Simulation summary

| Compound | Symmetry | Case | Functional | Result |
|---|---|---|---|---|
| BaSiPO4N | P3221 | - | r2SCAN+rVV10 | density 3.98 g/cm3; energy relative to competing phases 140 meV atom⁻¹; atomization energy per atom 5.90 eV atom⁻¹ |
| WCaNa4N4 | Cm | - | DFT (r2SCAN) | density 3.69 g/cm3; energy relative to competing phases 33 meV atom⁻¹; atomization energy per atom 3.99 eV atom⁻¹ |
| Nb2Ta7Na2C9 | I4/mmm | - | revTPSS | density 10.34 g/cm3; DOS at EF 0.29 per eV per atom |
| HfBaSi3S9 | P-6c2 | - | DFT (r2SCAN) | density 3.11 g/cm3; energy relative to competing phases 138 meV atom⁻¹; atomization energy per atom 4.64 eV atom⁻¹ |
| MnRu15ZnGe15 | R3 | - | r2SCANh | density 10.02 g/cm3; energy relative to competing phases 35 meV atom⁻¹ |
| Be3InBP4 | P-43m | - | DFT (r2SCAN) | density 3.16 g/cm3; energy relative to competing phases 361 meV atom⁻¹; atomization energy per atom 3.74 eV atom⁻¹; DOS at EF 0.20 per eV per atom |
| Zr23O4N28 | P-43m | no spin | DFT (r2SCAN) | density 5.53 g/cm3; atomization energy per atom 6.97 eV atom⁻¹ |
| Dy4HgS2 | Cmcm | - | DFT (r2SCAN) | density 8.88 g/cm3; DOS at EF 0.61 per eV per atom |
| RuSnTi7La8Sb7O48 | P312 | - | DFT (r2SCAN) | density 5.54 g/cm3; energy relative to competing phases 14 meV atom⁻¹; atomization energy per atom 5.91 eV atom⁻¹ |
| VMnCo2 | Fm-3m | - | DFT (r2SCAN) | density 7.83 g/cm3; energy relative to competing phases -34 meV atom⁻¹; atomization energy per atom 4.53 eV atom⁻¹; DOS at EF 0.65 per eV per atom |
| Bi4Ga5Rh3O18 | P2 | - | DFT (r2SCAN) | density 7.42 g/cm3; energy relative to competing phases 8 meV atom⁻¹; atomization energy per atom 4.56 eV atom⁻¹ |
| NiSm2SiI | P-6m2 | - | DFT (r2SCAN) | density 6.99 g/cm3; energy relative to competing phases -58 meV atom⁻¹; DOS at EF 0.84 per eV per atom |